Crystal & Space group & System & Functional & Lattice parameter a [Å] & Mean distance between the dopant and its 12 nearest neighbours [Å] & Change in average atomic volume [%] \\
\hline
Zr$_{7}$Te & Fm-3m & phosphorus-for-tellurium substitution, 1/4 substitution & DFT-r2SCAN & 8.930 & 3.074 & -1.524 \\